Calculated properties

monoclinic RuRh<sub>4</sub> (space group C2/m) by r2SCAN+rVV10 -> density of states within about 0.4 eV of the Fermi level 1.157 states/eV per atom
tetragonal TiMn<sub>2</sub>Ga<sub>5</sub> (space group I4/mmm) by GGA-PBEsol -> bulk modulus 129 GPa
orthorhombic Zr<sub>2</sub>AuC (space group Cmcm), (001) slab, thickness t = 4.7 Å by GGA-PBEsol -> work function 3.69 eV
Cu2Sb2SeSTe2 (space group P2/m) by r2SCAN+D3(BJ) -> mean electron effective mass 0.12 electron masses
rhombohedral Co<sub>2</sub>PtNi<sub>3</sub> (space group R-3m), (0001) slab, thickness t = 12.4 Å by r²SCAN -> surface energy 1.65 J/m²
Pd3Zn2Al2 (space group R-3m) by MACE-MPA-0 (machine-learned potential) (remark: without LO-TO splitting) -> highest zone-center phonon frequency 285 cm⁻¹
monoclinic Sr<sub>6</sub>SeTe<sub>5</sub> (space group C2/m), Se<sub>Te</sub><sup>×</sup> (site 3 of 3), 36-atom simulation cell by HISS -> calculated widest gap near the Fermi level 2.871 eV, calculated gap between filled and empty levels 2.871 eV
hexagonal Sc<sub>3</sub>RuRh<sub>2</sub>Ga<sub>3</sub> (space group P-62m), (10-10) slab, thickness t = 18.9 Å by r²SCAN -> density of states within about 0.2 eV of the Fermi level 0.601 states/eV per atom
Ti2NbMo5 (space group I4/mmm), neutral Mo-on-Nb antisite, 32-atom cell, from the pure elements by rVV10 (remark: doubtful: it includes the strain energy of another functional's geometry) -> formation energy -0.25 eV
tetragonal LaBiO<sub>2</sub>Te (space group I4mm) by r²SCAN -> mean electron effective mass 0.21 electron masses
tetragonal Pd<sub>5</sub>BiAs (space group P4/mmm) by r2SCAN+SOC -> density of states within about 0.4 eV of the Fermi level 0.498 states/eV per atom
rhombohedral Ag<sub>5</sub>Cu<sub>4</sub> (space group R3), Au<sub>Ag</sub> (site 1 of 3), 5% Au-doped by vdW-DF-C09 -> density of states within about 0.4 eV of the Fermi level 0.280 states/eV per atom
orthorhombic Mg<sub>2</sub>LaCd<sub>3</sub> (space group Amm2) by SCAN (remark: doubtful: it includes the strain energy of another functional's geometry) -> energy of mixing from MgLa2 and MgCd2 in the I4/mmm structure -123.6 meV/atom
ScVO4 (space group C2/c), Ru substituting for V, 1 in 4 by GGA-PBEsol -> substitution energy 6.19 eV
orthorhombic CdHg<sub>2</sub>Zn<sub>2</sub>Se<sub>5</sub> (space group Imm2), (010) slab, thickness t = 4.2 Å by HSE -> mean distance to the nearest neighbour 2.481 Å, distance between the film's outermost nuclei 2.671 Å, shortest distance between two atoms 2.377 Å
hexagonal YGaO3 (space group P63cm), P substituting for O (site 3 of 4), 1 in 18 by RS-DDH -> calculated widest gap near the Fermi level 2.310 eV, calculated gap between filled and empty levels 2.310 eV, net spin moment of the cell 1 μB, largest spin moment on one atom 0.305 μB